* monoclinic K₂Cd₂O₃ (P2₁/c), positive charge carriers (holes): HSE06 + SOC Seebeck coefficient at 300 K (doping 1e+18 per cm³) 553 μV/K, Seebeck coefficient at 300 K (doping 1e+19 per cm³) 359 μV/K, Seebeck coefficient at 300 K (doping 1e+20 per cm³) 197 μV/K, Seebeck coefficient at 300 K (doping 1e+21 per cm³) 88 μV/K
* tetragonal AgCuCdSiS₄ (I4̄): DFT-r2SCAN powder d 7.55 pm/V, largest d with pump and harmonic polarised alike 10.3 pm/V, Miller ratio 0.046 pm/V